With ωB97M-V/SMD//B3LYP-D4 with no outer waters, we obtain for [Cr(C2O4)(H2O)4]+ in aqueous media (octahedral, quartet, ligand bound by 2 carboxyl O; ligand, in any protonation state: oxalate) a lowest Wiberg bond order from Cr to the ligand's carboxyl O of 0.48, a highest Wiberg bond order from Cr to the ligand's carboxyl O of 0.49, a lowest Wiberg bond order from Cr to water of 0.30 and a highest Wiberg bond order from Cr to water of 0.33.